Calculated properties

We ran HSE06 ΔSCF on a Si atom (bonded to 3 O at 1.61 to 1.63 Å and 1 Si at 2.32 Å; 0.5 Å into the Si from the interface) in a stack of SiO2 on Si(001) under 1.5% biaxial compression (remark: atoms' shifts narrowly missed their lab check; one small model of the interface; the frozen core made Si's shifts 12% too large in test molecules) and found that its core-level Si 2p binding-energy shift (relative to the mean line inside the Si) is 2.22 eV.